DFT results

DFT-r2SCAN predicts that Zn4TiHf5 (space group P4/mmm) has a states at Fermi level with spin-orbit coupling of 0.57 per eV per atom and a cohesive energy with spin-orbit coupling of 4.25 eV/atom.